[revPBE] WTi (Cmmm), -2% (001) biaxial strain: average DOS within approximately ±0.2 eV of the Fermi level = 1.457 states/eV per atom, Fermi velocity averaged over the Fermi surface = 3.935 10⁵ m/s, half-trace of the in-plane stress tensor (compression negative) = -6.875 GPa